## AsCaLiO$_{4}$ (space group Cmcm, #63)
r²SCAN results
volume: 12.6 Å³/atom

## ε-CFe$_{3}$
r²SCAN results
formation energy: 0.15 eV/atom
experimental value: CFe3 (Pnma): formation enthalpy 25.1 kJ/mol (298 K)

## AsRuTe (space group P2$_{1}$/c, #14)
r²SCAN results
calculated band gap: 1.08 eV

## silver copper oxide Ag$_{2}$Cu$_{2}$O$_{3}$ (space group I4$_{1}$/amd, #141)
r²SCAN results
density: 7.03 g/cm³
energy above competing phases: 6 meV/atom
cohesive energy: 3.64 eV/atom

## GeLi$_{2}$O$_{6}$Te (space group R3, #146)
AFQMC on cohesion (against r2SCAN) results
correction by AFQMC to the cohesive energy: 0.01 eV per atom

## grattarolaite (Fe$_{3}$O$_{7}$P)
PBEsol+DMFT at 600 K results
magnetic ions' share of the states at the poorer edge of the gap by DMFT, taken as 0 if there is no gap or a wide band sets it: 43 %

## (001) H$_{2}$MgO$_{10}$P$_{2}$Sb$_{2}$ surface (space group P1, #1)
r²SCAN results
remark: perhaps lowered by a distortion
surface energy: 0.74 J/m2

## MgTe (space group Fm-3m)
r²SCAN results
density: 4.79 g/cm³
cohesive energy: 2.98 eV/atom
experimental value: MgTe (phase not stated): cohesive energy 2.86 eV per atom (heats of formation); MgTe (wurtzite, P63mc): density 3.85 g/cm³

## ZrIr intermetallic (space group Cmcm, #63), (151)-oriented surface
r²SCAN results
surface energy: 1.90 J/m2

## Ca$_{3}$Cr$_{2}$LaO$_{12}$Ti$_{2}$ (space group P1, #1)
HSE06 results
calculated band gap: 1.95 eV

## Hg$_{3}$SSe$_{2}$ (space group Cc, #9)
r2SCAN+rVV10 results
volume: 27.8 Å³/atom

## sodium zinc phosphide NaZnP (space group P4/nmm, #129)
LAK results
volume: 18.8 Å³/atom

## Sn$_{2}$H$_{3}$CPO$_{3}$Cl$_{2}$ (space group P$\bar{1}$, #2)
r2SCAN+rVV10 results
bulk modulus: 18 GPa

## (100) CaO$_{4}$Sr surface (space group C2/m, #12)
r²SCAN results
ionization energy: 5.31 eV

## calcite-type CMgO$_{3}$
r²SCAN results
bulk modulus: 117 GPa
experimental value: bulk modulus 103 GPa (magnesite)

## Mg2SeS (space group R-3m)
r²SCAN results
bulk modulus: 72 GPa